First-principles data

Calculations on a Sr atom occupying a Ba lattice site (Sr_Ba) in BaPtSi₃ (space group I4mm, #107) (1 of 5 replaced) with PET-OMAD-S (machine-learned potential) yield a substitution energy E_sub of -0.2 eV.